Computed values

With r²SCAN, we obtain for CsRbBa2AsSb (space group P4mm) an energy of mixing from Cs2Ba2AsSb and Rb2Ba2AsSb in the P4mm structure of 1.026 meV/atom.